Calculated properties

crystal  symmetry  theory  result
La2Ge3  Immm  r²SCAN  interband contribution to ε_2 at 0.5 eV 45; interband contribution to ε_2 at 0.75 eV 36; interband contribution to ε_2 at 1 eV 28; interband contribution to ε_2 at 1.25 eV 31; interband contribution to ε_2 at 1.5 eV 30; interband contribution to ε_2 at 2 eV 21
Ni12ZnB5  Immm, orthorhombic  r²SCAN  interband contribution to ε_2 at 0.5 eV 116; interband contribution to ε_2 at 0.75 eV 84; interband contribution to ε_2 at 1 eV 50; interband contribution to ε_2 at 1.25 eV 37; interband contribution to ε_2 at 1.5 eV 31; interband contribution to ε_2 at 2 eV 22
ScCu6Al  Pm-3, cubic  r²SCAN  interband contribution to ε_2 at 3 eV 16; interband contribution to ε_2 at 5 eV 8.1
Y3ZrCu4  P4/mmm, tetragonal  r²SCAN  interband contribution to ε_2 at 0.5 eV 82; interband contribution to ε_2 at 0.75 eV 63; interband contribution to ε_2 at 1 eV 35; interband contribution to ε_2 at 1.25 eV 18; interband contribution to ε_2 at 1.5 eV 11; interband contribution to ε_2 at 2 eV 8.8
Ba3Pd4Bi4  Immm  r2SCAN+rVV10  interband contribution to ε_2 at 0.5 eV 39; interband contribution to ε_2 at 0.75 eV 26; interband contribution to ε_2 at 1 eV 19; interband contribution to ε_2 at 1.25 eV 16; interband contribution to ε_2 at 1.5 eV 15; interband contribution to ε_2 at 2 eV 7.8
YbAl2Si2  P-3m1, trigonal  r²SCAN  interband contribution to ε_2 at 0.5 eV 21; interband contribution to ε_2 at 0.75 eV 15; interband contribution to ε_2 at 1 eV 11; interband contribution to ε_2 at 1.25 eV 9.7; interband contribution to ε_2 at 1.5 eV 11; interband contribution to ε_2 at 2 eV 13
Sc3IrGa3  C2/m, monoclinic  r²SCAN  interband contribution to ε_2 at 0.5 eV 53; interband contribution to ε_2 at 0.75 eV 40; interband contribution to ε_2 at 1 eV 35; interband contribution to ε_2 at 1.25 eV 30; interband contribution to ε_2 at 1.5 eV 23; interband contribution to ε_2 at 2 eV 16
HfPd14Zn  P4/mmm  r²SCAN  interband contribution to ε_2 at 3 eV 13; interband contribution to ε_2 at 5 eV 5.9
CaAuAl  P4/nmm, tetragonal  r²SCAN  interband contribution to ε_2 at 0.5 eV 32; interband contribution to ε_2 at 0.75 eV 12; interband contribution to ε_2 at 1 eV 10; interband contribution to ε_2 at 1.25 eV 14; interband contribution to ε_2 at 1.5 eV 15; interband contribution to ε_2 at 2 eV 16
TiPd5Pt6  Immm, orthorhombic  r²SCAN  interband contribution to ε_2 at 3 eV 14; interband contribution to ε_2 at 5 eV 4.8
MgHfCo4  F-43m  r²SCAN  interband contribution to ε_2 at 3 eV 16; interband contribution to ε_2 at 5 eV 8.2
Pt5Cu4Al  P4/mmm, tetragonal  r²SCAN  interband contribution to ε_2 at 3 eV 11; interband contribution to ε_2 at 5 eV 5.5
TmMnGe  P-62m, hexagonal  r²SCAN  interband contribution to ε_2 at 0.5 eV 31; interband contribution to ε_2 at 0.75 eV 26; interband contribution to ε_2 at 1 eV 22; interband contribution to ε_2 at 1.25 eV 17; interband contribution to ε_2 at 1.5 eV 18; interband contribution to ε_2 at 2 eV 19
CaAu5  F-43m  r²SCAN  interband contribution to ε_2 at 3 eV 8.9; interband contribution to ε_2 at 5 eV 4.2
Ta2MoRh  P4/mmm, tetragonal  r²SCAN  interband contribution to ε_2 at 0.5 eV 51; interband contribution to ε_2 at 0.75 eV 39; interband contribution to ε_2 at 1 eV 36; interband contribution to ε_2 at 1.25 eV 33; interband contribution to ε_2 at 1.5 eV 35; interband contribution to ε_2 at 2 eV 32
HfRhP  Pnma  r²SCAN  interband contribution to ε_2 at 0.5 eV 27; interband contribution to ε_2 at 0.75 eV 21; interband contribution to ε_2 at 1 eV 16; interband contribution to ε_2 at 1.25 eV 21; interband contribution to ε_2 at 1.5 eV 27; interband contribution to ε_2 at 2 eV 24
HfNbSnB  P-3m1, trigonal  r²SCAN  interband contribution to ε_2 at 0.5 eV 51; interband contribution to ε_2 at 0.75 eV 36; interband contribution to ε_2 at 1 eV 25; interband contribution to ε_2 at 1.25 eV 21; interband contribution to ε_2 at 1.5 eV 19; interband contribution to ε_2 at 2 eV 19
Ba2Pt6SiB  R-3m, rhombohedral  r²SCAN  interband contribution to ε_2 at 0.5 eV 74; interband contribution to ε_2 at 0.75 eV 38; interband contribution to ε_2 at 1 eV 27; interband contribution to ε_2 at 1.25 eV 27; interband contribution to ε_2 at 1.5 eV 20; interband contribution to ε_2 at 2 eV 16
HfRuIrZn  F-43m  r²SCAN  interband contribution to ε_2 at 3 eV 12; interband contribution to ε_2 at 5 eV 15
CaCoSi2  Cmcm, orthorhombic  r²SCAN  interband contribution to ε_2 at 0.5 eV 33; interband contribution to ε_2 at 0.75 eV 20; interband contribution to ε_2 at 1 eV 19; interband contribution to ε_2 at 1.25 eV 25; interband contribution to ε_2 at 1.5 eV 20; interband contribution to ε_2 at 2 eV 11
LaSn5  Immm, orthorhombic  r²SCAN  interband contribution to ε_2 at 3 eV 16; interband contribution to ε_2 at 5 eV 5.8
NbVMo2  Fm-3m, cubic  r²SCAN  interband contribution to ε_2 at 0.5 eV 79; interband contribution to ε_2 at 0.75 eV 44; interband contribution to ε_2 at 1 eV 31; interband contribution to ε_2 at 1.25 eV 27; interband contribution to ε_2 at 1.5 eV 30; interband contribution to ε_2 at 2 eV 28
HoPdIn  P-62m, hexagonal  r²SCAN  interband contribution to ε_2 at 3 eV 11; interband contribution to ε_2 at 5 eV 7.3
La2Fe2I  P63/mmc  r2SCAN+rVV10  interband contribution to ε_2 at 3 eV 11; interband contribution to ε_2 at 5 eV 5.9
Ba3Pd3In  Cmcm, orthorhombic  r²SCAN  interband contribution to ε_2 at 3 eV 8.3; interband contribution to ε_2 at 5 eV 3.5
Ag2CuS2  Immm, orthorhombic  r²SCAN  interband contribution to ε_2 at 0.5 eV 0.02; interband contribution to ε_2 at 0.75 eV 0.21; interband contribution to ε_2 at 1 eV 4.9; interband contribution to ε_2 at 1.25 eV 4.5; interband contribution to ε_2 at 1.5 eV 3.9; interband contribution to ε_2 at 2 eV 4.3
Sc6GaSb2  P-62m, hexagonal  r²SCAN  interband contribution to ε_2 at 3 eV 10; interband contribution to ε_2 at 5 eV 8.1
LaNiPdSnSb  P4/nmm  r²SCAN  interband contribution to ε_2 at 0.5 eV 49; interband contribution to ε_2 at 0.75 eV 33; interband contribution to ε_2 at 1 eV 19; interband contribution to ε_2 at 1.25 eV 15; interband contribution to ε_2 at 1.5 eV 15; interband contribution to ε_2 at 2 eV 13
La5Al2Sn5  C2/m, monoclinic  r²SCAN  interband contribution to ε_2 at 0.5 eV 34; interband contribution to ε_2 at 0.75 eV 32; interband contribution to ε_2 at 1 eV 31; interband contribution to ε_2 at 1.25 eV 30; interband contribution to ε_2 at 1.5 eV 24; interband contribution to ε_2 at 2 eV 17
La2Pd4In5  Fmmm, orthorhombic  r²SCAN  interband contribution to ε_2 at 3 eV 12; interband contribution to ε_2 at 5 eV 6.4
Rh3SbTe  Pmc21, orthorhombic  r²SCAN  interband contribution to ε_2 at 3 eV 14; interband contribution to ε_2 at 5 eV 7.4
Y4PtAsTe2  P2/m, monoclinic  r2SCAN+rVV10  interband contribution to ε_2 at 0.5 eV 37; interband contribution to ε_2 at 0.75 eV 21; interband contribution to ε_2 at 1 eV 7.9; interband contribution to ε_2 at 1.25 eV 4.9; interband contribution to ε_2 at 1.5 eV 4.0; interband contribution to ε_2 at 2 eV 3.3